{"formula": "alpha-quartz SiO2", "sg": "P3221, no. 154", "case": "P-for-Si substitution paired with a S-for-O substitution, charge +1, atom: O with 1 P at 1.53 Å and 1 Si at 1.69 Å, 1.5 Å from the defect", "xc": "r²SCAN", "QTAIM atomic charge of O in the ground state [e]": -1.57, "defect-induced change in the Bader charge on oxygen [e]": 0.05}
{"formula": "HfO2(-111) (monoclinic, hydroxylated, 2.3 terminal OH nm⁻² + 2.3 bridging OH nm⁻²)", "case": "O atom (in C6H18HfN3O3; bonded to 2 O) of the adsorbed product of the step O-Hf(NMe2)3* + O3 → O-Hf(NMe2)2(NMeCH2-OOOH)* (earlier: Hf(NMe2)4 binds at O-H and loses NMe2 as HNMe2), surface coverage 0.76 nm⁻²", "xc": "r²SCAN on r²SCAN+rVV10 geometries", "remark": "the product may have lower forms; less sure, as electrons probably drifted into a level that the hole pulls down", "atoms-in-molecules (AIM) charge on O with the core vacancy present and its charge counted [e]": -0.01, "Bader electron gain ΔN of the adsorbate in response to core ionization (overestimates the transferred charge)": 0.21}
{"formula": "amorphous Al2O3 with 7.2 OH per nm²", "case": "surface O atom (bonded to H and 2 Al; donating an H bond to O; 2.4 Å below the adsorbate-free surface's top heavy atom) beside adsorbed atomic O, coverage 0.90 per nm²", "xc": "r²SCAN on r²SCAN+rVV10 geometries", "remark": "one small patch, and a learned potential made the glass; the surface is metastable, as it has a lower form; at best metastable, as a reacted form is lower; a bond of the surface opens", "atoms-in-molecules (AIM) charge on O in the ground state [e]": -1.55, "atoms-in-molecules (AIM) charge on O with the core vacancy present and its charge counted [e]": -0.88}